Compound	Symmetry	Case	Method	Remark	Result	expt.
Cu1 Ge1 In2 O6	Pmmn, no. 59	-	r2SCAN	-	magnetic moment per atom 0.00 μB/atom	-
Mn1 Se6 Ti2	P-31m, no. 162	-	r²SCAN+rVV10	-	calculated density 5.25 g/cc; E_hull (compound itself excluded from the hull) 21 meV atom⁻¹; atomization energy per atom 4.36 eV per atom; DOS at E_F 0.18 per eV per atom	-
O5 V2 Zr1	Cc, no. 9	-	r²SCAN+U	-	formation energy from the elements -2.94 eV per atom	-
Ba6 Cl1 F24 In4 N1 O1	Pm, no. 6	-	HSE06	-	calculated bandgap 1.99 eV	-
ordered ScSe0.5S0.5	R3m, no. 160	-	r2SCAN	-	magnetic moment per atom 0.00 μB/atom	-
Br1 Cr2 Cu1 S3	R-3m, no. 166	-	r²SCAN+rVV10	-	incompressibility 84 GPa	-
Ba1 Ir1 Lu1 O6 Rb1	F-43m, no. 216	-	r2SCAN	-	calculated density 8.09 g/cc; atomization energy per atom 5.41 eV per atom	-
LiZrPtAl	F-43m	-	r2SCAN	-	magnetic moment per atom 0.00 μB/atom	-
B1 Mn4 Si1	P3m1, no. 156	-	r2SCAN	-	magnetic moment per atom 0.60 μB/atom	-
Mg4 Si1	P4/mmm, no. 123	-	r2SCAN	-	calculated bandgap 0.00 eV	-
Ga2 O6 Ru1	C2/m, no. 12	-	r2SCAN	-	calculated density 5.19 g/cc; E_hull (compound itself excluded from the hull) 270 meV atom⁻¹; atomization energy per atom 4.52 eV per atom	-
rhombohedral bismuth ferrite	-	-	r²SCAN+U	-	calculated density 8.29 g/cc; E_hull (compound itself excluded from the hull) 4 meV atom⁻¹	density 8.37 g/cm³
BiPaO4	R-3m	-	HSE06	-	magnetic moment per atom 0.00 μB/atom	-
Y5C3P	P21/m	-	r2SCAN	-	calculated density 4.89 g/cc; E_hull (compound itself excluded from the hull) 14 meV atom⁻¹; atomization energy per atom 5.95 eV per atom; DOS at E_F 0.26 per eV per atom	-
In3SnGeBiAs2	R3m	-	r2SCAN	-	atomic volume 30.9 A^3/atom	-
Mn6 Nb1 W1	Cm, no. 8	-	r2SCAN	-	formation energy from the elements 0.09 eV per atom	-
SrCa2BiN3	I-42m	-	r2SCAN	-	atomic volume 18.9 A^3/atom	-
PdZrF8	Cm	-	r²SCAN+rVV10	the magnetic order is undecided	magnetic moment per atom 0.00 μB/atom	-
Ta5Re2Os8Al5	I4/m	(210) surface	r2SCAN	-	E_vac − E_F 4.80 eV	-
C3 Ta2 Zr2	R-3m, no. 166	spin-restricted	r2SCAN	-	formation energy from the elements -0.87 eV per atom	-
N5 Nb2 Ta1	Cmc2_1, no. 36	-	r²SCANh	-	formation energy from the elements -1.15 eV per atom	-
BiGeS4	C2/m	-	PET-MAD, harmonic, on a structure that the potential relaxed and DFT didn't	-	lowest zone-center optical phonon frequency (MLIP, imaginary shown as negative) 21 cm⁻¹; highest Γ-point phonon frequency without LO-TO splitting (machine-learning potential) 472 cm⁻¹; minimum phonon frequency over cell-doubling q-points with a machine-learned interatomic potential (negative values denote imaginary frequencies) -26 cm⁻¹; frequency of the most unstable phonon mode with a machine-learned interatomic potential (negative, or 0 if all modes are stable) -26 cm⁻¹; highest phonon frequency from a machine-learned interatomic potential 482 cm⁻¹	-
Cu2MnTiO6	P-1	-	r²SCAN+U	-	maximum magnetic moment on an individual atom 2.63 μB; magnetization 0.00 T; min(E_non-FM) − E_FM -34 meV per magnetic atom	-
CuMgFeRuO6	P1	-	r2SCAN	-	incompressibility 167 GPa	-